Simulation summary

| Formula | Space group | Case | Theory | Mean H–Hf distance (defect H to 2 Hf neighbours) [Å] |
|---|---|---|---|---|
| HfO2 | Pca21 | Sc on Hf's site next to interstitial H, charge -2, C1 symmetry | HSE06 at r2SCAN's lattice | 1.967 |